Computed values

At the ωB97X-D3(BJ) level, gaseous CrO2(OH)2⁻ (doublet, anion of: dihydroxodioxochromium) shows a maximum integrated Hirshfeld spin density on one hydroxyl ligand of 0.04. According to PBEsol on rescaled r2SCAN geometries, a substrate-free layer, 0.7 nm thick, parallel to the (10-10) plane of ruthenium (P6_3/mmc, no. 194) (6 atomic planes, Ru termination top and bottom with bulk-truncated d_12 = 0.78 Å, ordered F adsorption on the top side, coverage 8.7 atoms/nm²) (remark: functionals differ widely on its moments) has a maximum atomic magnetic moment of 0.09 μ_B, a lowest signed atom-resolved magnetic moment (positive along the largest moment) of 0.00 μ_B and a net total of the atom-resolved magnetic moments (7-atom cell) of 0.13 μ_B. According to DFT (r2SCAN), tantalum nitride (P-6m2, no. 187) (WC-type, [2-1-10] tension under a constant hydrostatic pressure of 8 GPa, other stress components relaxed, stress and strain relative to the hydrostatic state) has a σ_true at 27.5% tensile strain of 67.4 GPa. At the B2GP-PLYP-D3(BJ)//ωB97X-D3(BJ) level, the gas-phase ion-pair formation e⁻ + Et2S2 → CH3CH2SSCH2CH2⁺ (rearranged) + H⁻ + e⁻ (parent molecule: diethyl disulfide) (remark: not checked against measurements) shows a thermodynamic threshold (T = 0 K) of 9.85 eV. At the r2SCAN+rVV10 level, polar orthorhombic (Pca21) HfO2 with Mo on 12.5% of the cation sites and compensating vacancies on 6.25% of the cation sites (stress-free, one quasi-random Hf26Mo4O64 cell, uniform polarization reversal through the tetragonal structure) (remark: not checked against measurements; the tetragonal structure is distorted) shows a ΔE_sw (switching barrier) of 86.9 meV per formula unit, an energy of the polarization-reversed state with respect to the starting state, for a fixed dopant arrangement of 44.8 meV per formula unit and a spontaneous polarisation along c, taken as half the switched charge of 41.5 μC cm⁻². At the RPBE + transition-state theory with r2SCAN vibrations level, Ru2Si (Pnma, no. 62) (Ru excess of 0.2 at.%) (remark: the same calculation in r2SCAN missed its lab check on diffusion in compounds; a lower path may exist) shows a diffusion activation energy Q in the b direction at 300 °C for net transport of entire formula units (not tracer diffusion) of 3.33 eV, a common logarithm of the b-axis net-transport diffusivity (not the tracer value) of whole formula units in cm²/s at 100 °C of -46.0, a common logarithm of the b-axis net-transport diffusivity (not the tracer value) of whole formula units in cm²/s at 300 °C of -30.3 and a common logarithm of the b-axis net-transport diffusivity (not the tracer value) of whole formula units in cm²/s at 400 °C of -26.0. At the ωB97M-V//ωB97X-D3(BJ) level, gaseous GaMe2(NHMe2) (name: (dimethylamine)dimethylgallium) (remark: not checked against measurements) shows an AIE of 4.71 eV. At the a collision-limit estimate on r2SCAN-D4//PBE0-D3(BJ) level, the gas-phase reaction GaBr3(NCMe) → GaBr3 + MeCN (NCMe: acetonitrile) (remark: not checked against measurements) shows an upper bound on log10(k∞/s⁻¹) at 200 °C of 8.6, an upper bound on log10(k∞/s⁻¹) at 300 °C of 10.2 and an upper bound on log10(k∞/s⁻¹) at 400 °C of 11.2. At the PBEsol (partly with r2SCAN force constants) + T-matrix and Boltzmann transport level, a H_{Ge} center in germanium-I (q = -3, off-site relaxation to a geometry resembling H_i + neighboring vacancy, w/o free-carrier scattering) (remark: the same calculation in r2SCAN missed its lab check on dopants that give free carriers; rough, as its electronic state depends on the k-points; the host's gap nearly or wholly closes in this functional; rough, as an atom is too loosely held to be harmonic; sensitive to a small gap between the defect's levels) shows a lattice thermal conductivity at 300 K for a defect concentration of 1 × 10¹⁷ cm⁻³ of 49.4 W m-1 K-1, a phonon thermal conductivity at 300 K and a defect density of 1 × 10¹⁸ cm⁻³ of 46.0 W m-1 K-1, a κ_ph (T = 300 K, n_def = 1 × 10¹⁹ cm⁻³) of 33.0 W m-1 K-1 and a lattice thermal conductivity (LTC) with 1 × 10^20 defects/cm^3 at T = 300 K of 14.1 W m-1 K-1. At the DFT-PBEsol level, the open step along [11-2] on the (111) surface of NiSi2 (fluorite structure, unreconstructed, terrace ending in a whole Si-Ni-Si layer, one layer high, from the vicinal (132) surface with terraces 7.6 Å wide, second lowest-energy edge termination in PBEsol at midway chemical potentials, whose least coordinated atom is Si with 5 neighbours, with 1 more Si atom per period than the crystal and its terraces would have, for the Si atom with 7 neighbours within 2.80 Å) shows a displacement Δz from the ideal bulk site along the outward normal of the vicinal surface of -0.01 angstrom and an average change from bulk in the lengths of bonds to neighboring atoms of -0.6 %. At the ωB97M-V/SMD//B3LYP-D4 level, the aqueous-phase hydrolysis of the Si-O linkage by H3O⁺ in the Si(OH)3-OSi(OH)3 cluster representing SiO2 (1 M etchant, 2 more waters treated explicitly, associative channel) (remark: this method missed its lab check; the change with temperature is unreliable; probably too high, as the hydronium must stay beside the bond) shows an effective activation Gibbs energy at 80 °C (maximum rise above the lowest preceding minimum, reactants included) of 92.2 kJ/mol, a per-bond log10 TST rate (rate in s⁻¹) for 1 M etchant at T = 80 °C of -0.8, an effective activation Gibbs energy at 160 °C (maximum rise above the lowest preceding minimum, reactants included) of 106.7 kJ/mol and a per-bond log10 TST rate (rate in s⁻¹) for 1 M etchant at T = 160 °C of 0.1. According to transition-state theory on rev-vdW-DF2//r2SCAN+rVV10, bis(ethylcyclopentadienyl)ruthenium adsorbed on a full inhibitor layer of tris(dimethylamino)(methyl)silane (bound by SiMe(NMe2)3 + H* → SiC5H15N2* + C2H7N; 1.4 per nm²), less one molecule per cell, on amorphous SiO2 with 4.1 OH per nm² (1.45 nm² cell, gas at 10 Pa) (remark: not checked against measurements; one patch of a glass that a learned potential made; the slab has a lower form; with estimated vibrations) has a log10(θ) at adsorption-desorption equilibrium for the intact molecule, 250 °C, reactions ignored of -4.9. According to r2SCAN+rVV10, Cr-for-Hf substitution in a freestanding 1T-phase HfS2 monolayer (remark: a shallow level, mostly set by the cell's size; depends on the cell's size; one charge is never the lowest in HSE06 (negative U); such values missed their lab check) has an E(0/-1) - E_VBM of 0.22 eV, an E_CBM - E(0/-1) of 1.40 eV and an ε(0/-1) vs. vacuum of -6.49 eV. According to r2SCAN+rVV10, Ga/Nb co-substituted Pca2₁ HfO2 (Ga on 12.5% of cation sites, Nb on 12.5% of cation sites) (zero external stress, random alloy modelled by one Hf24Ga4Nb4O64 SQS) has an average Z*_Born(Ga) of 3.60 e, an average Z*_Born(Hf) of 5.25 e, an average Z*_Born(Nb) of 6.12 e and an average Z*_Born(O) of -2.57 e. At the optB88-vdW//rev-vdW-DF2 level, the elementary step *Al(CH3CH(CH2)CH3)Cl → *Al(CH3CH(CH2)CH3) + *Cl on the Al termination of γ-TiAl(110) (remark: this method puts whole depositions too far uphill) shows a Δ_rE for separately adsorbed species of 0.15 eV. According to CCSD(T)//ωB97X-D3(BJ), the gas-phase insertion ZrCl4 + SiCl2 → Zr(SiCl3)Cl3 (remark: the same calculation in ωB97M-V missed its lab check on transition metals' reaction enthalpies; the bond is only partly broken in the product) has a 298 K reaction enthalpy of -41.3 kJ/mol. At the binary-encounter-Bethe (BEB) theory on Hartree-Fock orbitals with an ωB97M-V threshold level, gaseous Cu(NMe2) (name: (dimethylamido)copper) (remark: not checked against measurements; Hartree-Fock's electronic state may differ from DFT's) shows a total electron-impact ionization cross section at 50 eV of 10.3 Å², a total electron-impact ionization cross section at 70 eV of 11.2 Å², a total electron-impact ionization cross section at 100 eV of 11.3 Å², a total electron-impact ionization cross section at 200 eV of 9.71 Å², a total electron-impact ionization cross section at 500 eV of 6.26 Å² and a total electron-impact ionization cross section at 1000 eV of 3.97 Å². According to DFT-PBEsol, a CaTiO3-based perovskite alloy with 1 Nb on the Ti sublattice and 1 N on the O sublattice per 8 formula units (zero-stress geometry in P1, lowest-energy atomic arrangement found, axes chosen so that a_pc ≤ b_pc ≤ c_pc) (remark: the same calculation in PBEsol on the r2SCAN+rVV10 structure missed its lab check) has an a-axis high-frequency permittivity ε_∞ of 6.17, a high-frequency dielectric constant along b of 6.17 and a cc component of the high-frequency dielectric tensor ε_∞ of 6.46. At the r2SCAN-D4//PBE0-D3(BJ) level, the gas-phase reaction Mn2(CO)10 → 2 Mn(CO)5 (remark: not checked against measurements; the dimer is a loose pair) shows a Δ_dissH(298 K) of 158.8 kJ/mol. At the r2SCAN on r2SCAN+rVV10 geometries level, a free-standing slab model of the (101) surface of polar orthorhombic Pmn2_1 HfO2 containing 6 cation layers (indexed with a = 3.4 Å, b = 5.1 Å, c = 3.8 Å, 1 × (adsorbed F⁻ on the P+ face, F_O on the P− face) per 26 Å² cell) (remark: not checked against measurements; includes the effect of the field from its faces' net charge; it may have no barrier to the lower form; only metastable) shows a surface excess energy per unit area, averaged over the top and bottom surfaces and referenced to the crystal and free HF and H2O at 0 K of 1.220 J m⁻² and an excess energy over the bulk monoclinic (P21/c) polymorph and free HF and H2O molecules at 0 K of 456.7 meV per cation. According to r2SCAN-D4//ωB97X-D3(BJ), the gas-phase dissociative electron attachment e⁻ + ZrCp → Zr⁻ + Cp (remark: not checked against measurements; a ground state's spin is unsure; an atom's spin-orbit lowering may be too small) has a thermodynamic threshold (T = 0 K) of 3.62 eV. According to rev-vdW-DF2, surface decomposition of CH3C(CH3)CH3* to CH3C(CH2)CH3* + H* on the Al termination of RuAl(100) (remark: not checked against measurements) has a Δ_rE for separately adsorbed species of 0.42 eV. At the HSE06 on r2SCAN geometries level, a Zn atom (neighbours O at 1.93, 1.95, 2.18 and 2.19 Å; H at 1.90 Å; nearest metal In at 2.76 Å; 1.9 Å from the defect) at an O vacancy holding two H (charge +2; as one H on metal and a hydroxyl; the missing O was bonded to 3 In and 1 Zn; nearest metals Zn at 1.9 Å, In at 2.1 Å, In at 2.2 Å, In at 2.4 Å and In at 3.6 Å) in a-In–Ga–Zn–O with cation ratio In:Ga:Zn = 4:1:1 (remark: such values missed their lab check; a learned potential made the glass) shows an electric quadrupole interaction constant C_Q(⁶⁷Zn) of 29.6 MHz and a η_Q of 0.71. At the hybrid DFT (HSE06) level, substitutional vanadium in diamond cubic silicon (remark: this method missed its lab check) shows a q_max (stable charge states) of 0.00 e and a lower end of the stable charge-state range of -1 e.